Computed values

According to optB88-vdW, In at the Pd position (site 1 of 3) in ordered LaPd₂Ge₁.₅Si₀.₅ [#115] (sublattice concentration 1/16) has a density of states within about 0.4 eV of the Fermi energy of 0.467 states/eV per atom. At the LDA level, Li at the Zn position (next to 1 S and 3 Se) in ordered Mg₀.₅Zn₀.₅S₀.₅Se₀.₅ [#8] (sublattice concentration 1/8) (remark: doubtful: it includes the strain energy of another functional's geometry) shows a ΔE_sub of 0.21 eV. At the LDA level, a neutral Zr vacancy (15-fold site) in Zr3ZnN [Cmcm] (30-atom cell, from the pure elements) (remark: doubtful: it includes the strain energy of another functional's geometry) shows a formation enthalpy of 4.11 eV. At the PET-OMAD-S+D3(BJ) (machine-learned potential) level, Cl at the Te position in ordered Cd₀.₇₅Zn₀.₂₅S₀.₇₅Te₀.₂₅ [#160] (sublattice concentration 1/4) shows a ΔE_sub of -0.72 eV. At the r²SCAN level, Rh at the Ti position in Cu3Au-type TiIr₃ (sublattice concentration 1/8) shows a unit cell dimension a of 3.857 Å, an average distance from the dopant site to its 12 nearest neighbors of 2.703 Å and a ΔV_atom/V_atom of -0.043 %. At the PET-OMat-S (machine-learned potential) level, Li substituting for Ga (next to 5 Ga) in CePdGa6 [P4/mmm] (1 in 24) shows a ΔE_sub of 0.23 eV. At the HSE level, ordered In₀.₂₅Al₀.₇₅P₀.₅Sb₀.₅ [#156] shows a calculated minimum direct band gap of 0.991 eV and a directional harmonic mean hole mass ⟨1/mh*⟩⁻¹ of 0.266 m0. At the WC level, a neutral vacant La site (next to 3 N and 3 O) in La₆CN₂O₃ [#12] (calculated in a cell of 36 atoms) shows a density of states within about 0.4 eV of the Fermi energy of 0.204 states/eV per atom. At the GGA-PBEsol level, Ni at the Pt position in Pt₂CuAl₃ [#115] (sublattice concentration 1/8) shows a density of states within about 0.4 eV of the Fermi energy of 0.399 states/eV per atom. At the PET-OMat-S (machine-learned potential) level, the (110) face of WMn₂Si [#225] (film 8.1 angstroms in thickness) shows a specific surface energy of 2.59 J m⁻². According to r²SCAN, a neutral O vacancy (next to 4 Cd and 2 Zn) in Mg2CdZnO4 [P4/mmm] (32-atom cell) has an average outward breathing displacement of the defect's nearest neighbours of -0.086 Å and a greatest distance moved by any host atom of 0.155 Å. According to HSE, the (10-10) face of Ru₅Rh [#155] (film 5.4 angstroms in thickness) has a work function Φ of 4.56 eV. According to r²SCAN, the (110) face of GaBi₂ [#139] (film 13.2 angstroms in thickness) has a work function Φ of 4.01 eV. At the r²SCAN level, TaNb3C2N2 [P-6m2] shows a density of states within about 0.2 eV of the Fermi energy of 0.392 states/eV per atom. According to GGA-PBEsol, a neutral Eu-on-Bi antisite in EuBi₂O₄Br [#123] (relative to the pure elements, supercell of 32 atoms) has a formation enthalpy of -3.87 eV. According to HSE, Zn at the In position in Hf₂Nb₂In [#139] (sublattice concentration 1/5) has a ΔE_sub of 0.25 eV.